Calculated properties

HSE06 predicts that La₄PdPSe₂ in P2/m has a heat of formation of -1.76 eV atom⁻¹.

LDA (VWN) predicts that Ta2Co2AlSb in I-42d (remark: doubtful) has a conduction-band effective mass of 1.18 mₑ.

HSE06 gives the Si(Ge) defect (site 3 of 3) in strontium platinum silver germanide (Sr₂Pt₃AgGe₄) in C222 (1/12 substitution) a ΔE_sub of -0.14 eV.

MS1 gives the Cr(Zn) defect in 2H-ZnS (dopant: Cr, 12.5%) a M_tot per cell of 4 μB and a largest single-site spin moment (m_max) of 3.579 μB.

HSE06 predicts that NiSe₂O₅ in C2/c has a computed largest gap near E_F of 4.607 eV, a computed HOMO-LUMO gap of 4.607 eV and a largest single-site spin moment (m_max) of 1.774 μB.

r2SCAN predicts that Al substituting for Sn (site 2 of 2) in Ag2Sn3Se8 in C2/m (1 in 6) has a lattice parameter a of 12.97 Å, a unit-cell parameter b of 7.563 Å, a unit-cell parameter c of 6.915 Å, an average bond length at the dopant site (6 nearest neighbors) of 2.578 Å and a relative change in mean atomic volume of -1.894 %.

r2SCAN gives titanium indium bismuth arsenide (Ti₁₅In₆Bi₂As) in Fmmm a computed band gap of 0.00 eV.

HSE06 predicts that the I(Te) defect (site 5 of 6) in cadmium zinc telluride (Cd₃Zn₅Te₈) in Pmm2 (1/16 substitution) (remark: doubtful) has a ΔE_sub of 1.48 eV.